Simulation summary

## CH2CHCH adsorbed on Si-terminated PtSi(011) (axes b < a < c)
RPBE//rev-vdW-DF2 results
remark: the same calculation in rev-vdW-DF2 missed its lab check
reaction energy of formation from gaseous CH4 and gaseous H2: 2.74 eV

## Ta_3 adsorbed on F-covered α-cristobalite SiO2(101) (4.9 F/nm²), lowest total energy among the structures sampled, no cluster-surface reaction
rev-vdW-DF2 results
remark: the same calculation in r2SCAN+rVV10 missed its lab check; rests on an intact structure that is metastable against reacting with the surface; the flat form isn't level
average adatom–adatom binding energy per atom of the cluster, isolated-adatom reference (positive = attractive): 3.93 eV
formation energy per metal atom (reference: bulk metal): 4.15 eV
E_b = (E_slab + n E_atom − E_cluster/slab)/n: 4.11 eV

## amorphous phase of In-Ga-Zn-O with 1:2:1 cation stoichiometry, Ga atom (bonded to 4 O; 2.82 Å from the defect) at interstitial H (charge -1; as H on metal; nearest metals Zn at 1.7 Å, Ga at 1.9 Å, Ga at 2.5 Å, Ga at 2.8 Å and Zn at 3.1 Å)
LAK on r²SCAN geometries results
remark: such values missed their lab check; a learned potential made the glass; usually not the lowest form at this charge; includes a lasting rearrangement of the glass; the sign means little, as η is near 1
C_Q (e²qQ/h) of ⁷¹Ga: 13.2 MHz

## tetragonal rutile SnO2, interstitial titanium
DD-RSH-CAM results
remark: a lower state may be missing; this method missed its lab check on levels
luminescence band width at room temperature for capture of a hole by the defect with charge +3: 0.76 eV